Computed values

Q: What does HSE06 give for La3Zn3Ge2SbO14 (P321)?
A: The magnetic moment is 0.00 μ_B/atom.